Computed values

1. bare W(110), reaction F* + SiF3* → SiF4 (ligand's removal by a reducing agent's fragment; following SiF4 → SiF3* + F*; the grafted Si is bonded to three W of the surface), 1.13 nm² cell: r2SCAN+rVV10 (remark: the saddle covers only part of the step) transition-state interatomic distance of the Si–F bond made in the reaction 2.22 Å, length of the shortest of 3 scissile Si–W bonds in the TS geometry 2.76 Å, length of the longest of 3 scissile Si–W bonds in the TS geometry 4.49 Å, length of the shortest of 4 scissile F–W bonds in the TS geometry 2.08 Å, length of the longest of 4 scissile F–W bonds in the TS geometry 3.97 Å, lower bound on the imaginary frequency of the transition state 29 cm^-1
2. amorphous SiO2 with a surface concentration of 1.4 free –OH sites/nm², etch step (*O)3SiF + HF(g) + NH3(g) → (*O)2SiF2 + *OH + NH3(g) (HF breaking the Si-O back bond, with NH3 as the proton's relay), at the Si that starts bonded to F at 1.58, O at 1.63, O at 1.63 and O at 1.65 Å, whose 1.65 Å bond breaks, 1.45 nm² cell: r2SCAN+rVV10 (remark: one patch of a glass that a learned potential made; one site of one small amorphous model; the saddle covers only a later part of the step; the surface is metastable, as it has a lower form) Si-F distance at the transition state (a bond that the reaction forms) 1.64 Å, N-H distance at the transition state (a bond that the reaction forms) 1.03 Å, O-H distance at the transition state (a bond that the reaction forms) 1.50 Å, fluorine–hydrogen separation in the transition state for the bond that breaks 2.59 Å, nitrogen–hydrogen separation in the transition state for the bond that breaks 1.11 Å, silicon–oxygen separation in the transition state for the bond that breaks 2.17 Å